Simulation summary

[HSE06//r2SCAN+rVV10] surface of amorphous Al₂O₃, initially clean, on which O atoms at an areal density of 0.9 nm⁻² have each been replaced with 2 Br, A = 1.11 nm² per surface cell (remark: a rebuilt layer, which a real surface needn't reach; one patch of a glass that a learned potential made): highest occupied level of the slab's upper half (relative to vacuum) = -7.93 eV, lowest unoccupied level of the slab's upper half (relative to vacuum) = -3.23 eV